Simulation summary

Calculations on Cr2CoC (Pnma) with MACE-MPA-0 (machine-learned potential) yield a G_Hill of 109.1 GPa, a Young's modulus E in the Hill approximation of 284.7 GPa, a Poisson's ratio (Voigt–Reuss–Hill average) of 0.304, a longitudinal wave velocity of the polycrystalline aggregate of 7.042 km/s, a polycrystalline transverse sound velocity of 3.733 km/s and a θ_D^el of 591.2 K.
Calculations on the neutral point defect Sc_{i} in MgY3Sc3Se8 (R-3m) (30-site supercell) with r²SCAN+D3(BJ)-ATM yield a density of states within about 0.4 eV of the Fermi energy of 0.438 states/eV per atom.
With DFT-PBEsol, we obtain for the (111) face of Cu3Si (Pm-3m) (thickness t = 8.3 Å) a surface energy per unit area of 1.31 J/m^2.
Calculations on the (010) surface of NaAlAsO4F (C2/c) (8.5 Å film) with optPBE-vdW yield an E_vac − E_VBM of 4.51 eV.
Calculations on Ti2MoGe2Si4 (C222) with DFT-PBEsol yield a θ_D^el of 647.3 K.
Calculations on a two-dimensional structure of Sn2PtSe6 (P-31m) (1L nanosheet) with DFT-HSE06 yield a calculated energy band gap of 2.14 eV.
Calculations on the (010) face of ordered Sn0.5Si0.5O2 (Cmmm) (thickness t = 12.9 Å) with HSE06@PBE yield an E_vac − E_VBM of 8.58 eV.
With DFT-r2SCAN, we obtain for Sr8Mg (I4/mmm) a cell volume per atom of 51.3 Å^3/atom.
With vdW-DF3-opt1, we obtain for the (100) surface of SiSn (C2) (3.8 Å film, hydrogen-capped) an E_vac − E_VBM of 5.93 eV.
Calculations on the (11-20) face of BaMg2Ag4Zn (R-3m) (thickness t = 9.2 Å) with DFT-HSE06 (remark: doubtful: it includes the strain energy of another functional's geometry) yield a surface energy per unit area of 0.65 J/m^2.
Calculations on PdAuAgCu (P4mm) with DFT-r2SCAN yield a cell volume per atom of 15.3 Å^3/atom.
Calculations on the (010) face of LiSbS (P21/m) (thickness t = 10.9 Å) with DFT-HSE06 yield a workfunction of 4.30 eV.
Calculations on the neutral point defect C_{i} in BaFe2Al9 (P6/mmm) (24 atoms per supercell, pure elements as reference) with PET-OMat-S (machine-learned potential) yield a defect formation enthalpy ΔH_f of 2.17 eV.
Calculations on the (001) surface of V4CuTe8 (F-43m) (5.4 Å film) with DFT-HSE06 yield a density of states within about 0.2 eV of the Fermi energy of 0.228 states/eV per atom, a spin polarisation near the Fermi level of -27.99 % and a largest local magnetic moment (spin contribution) of 2.068 μB.
Calculations on the (11-20) face of PbVAsO6 (P312) (thickness t = 5.0 Å) with HISS+SOC yield an E_vac − E_VBM of 9.14 eV.
With DFT (LDA), we obtain for the (001) surface of NiAu2Zn2 (C2/m) (15.9 Å film) a density of states within about 0.2 eV of the Fermi energy of 0.430 states/eV per atom.
Calculations on Hg4ZnCd5S6Te4 (Cm) with SevenNet-0 (machine-learned potential) yield a G_Hill of 10.80 GPa, a Young's modulus E in the Hill approximation of 29.77 GPa, a frequency of the highest optical mode at Γ in the computed cell of 261.7 cm⁻¹, an excess enthalpy over a mechanical mixture of R3m Hg2Cd3S3Te2 and R3m Hg2Zn3S3Te2 of -6.741 meV per atom, a Poisson's ratio (Voigt–Reuss–Hill average) of 0.379 and a longitudinal wave velocity of the polycrystalline aggregate of 3.044 km/s.
Calculations on the point defect W_{Cu} in delafossite LaCuO2 (R-3m) (1 in every 8 substituted) with DFT-PBEsol (remark: doubtful: differences from other cells or methods may come from unequal k-meshes, smearings or other settings) yield a largest local magnetic moment (spin contribution) of 0.409 μB.
With DFT-r2SCAN, we obtain for the (11-20) face of LiCaSn (P-6m2) (thickness t = 7.3 Å) a calculated energy band gap of 0.00 eV.
Calculations on the point defect Bi_{Pt} in PtSbTe (P213) (1 in every 8 substituted) with MS-PBEl (remark: doubtful: it includes the strain energy of another functional's geometry) yield a ΔE_sub of 2.40 eV.
Calculations on the neutral point defect Rh_{P} (site 2 of 2) in RhAsP (P1) (36 atoms per supercell, pure elements as reference) with PET-MAD-S 1.6 (machine-learned potential) yield a defect formation enthalpy ΔH_f of 2.50 eV.
With N12, we obtain for a neutral In vacancy (site 3 of 5) in In2PAs (Pmm2) (32-atom cell) a calculated electronic gap between occupied and empty levels of 0.000 eV.
Calculations on the point defect N_{O} (next to 2 Ni) in Y2Ni2O7 (Fd-3m) (1 in every 28 substituted) with DFT-r2SCAN yield a ΔE_sub of 3.85 eV.
With DFT-r2SCAN, we obtain for a neutral Sn-on-Te antisite (next to 1 Ca, 3 Pb and 2 Sn) in CaPb2SnTe4 (P2/m) (32-atom cell) (remark: doubtful: the moment doesn't fit the electron count, so bands are partly filled on this k-mesh) a net spin magnetic moment per cell of 1.337 μB and a largest local magnetic moment (spin contribution) of 0.273 μB.
With mBEEF, we obtain for the (10-11) face of ThCd2 (P6/mmm) (thickness t = 8.0 Å) a density of states within about 0.2 eV of the Fermi energy of 0.870 states/eV per atom.
Calculations on the point defect Sb_{Bi} in Ca2BiAsO6 (Cmc21) (1 in every 4 substituted) with rVV10 yield a calculated max. energy gap near E_F of 2.913 eV and a calculated electronic gap between occupied and empty levels of 2.913 eV.
With MACE-MPA-0 (machine-learned potential), we obtain for vanadium incorporated on the Au sublattice in NiAs-type AuSn (1 in every 16 substituted) a ΔE_sub of 0.89 eV.
With DFT-HSE06, we obtain for the point defect Os_{Ir} in Nb2Ir2GaBi (Fdd2) (1 in every 8 substituted) (remark: doubtful: it includes the strain energy of another functional's geometry) a ΔE_sub of 1.87 eV.
Calculations on a neutral Rh-on-Al antisite (site 1 of 3) in Rh6CuAl5 (C2/m) (36-atom cell, from the pure elements) with DFT-HSE06 (remark: doubtful: it includes the strain energy of another functional's geometry) yield a defect formation enthalpy ΔH_f of 3.73 eV.
With HSEsol, we obtain for V2Pd3 (I4/mmm) a density of states within about 0.4 eV of the Fermi energy of 0.683 states/eV per atom.
Calculations on Y10In3Te3 (P-62m) with HSE12s yield a density of states within about 0.4 eV of the Fermi energy of 0.610 states/eV per atom.
With rMS-RPBEl, we obtain for Zr5ZnSn3 (P63/mcm) a density of states within about 0.4 eV of the Fermi energy of 0.714 states/eV per atom.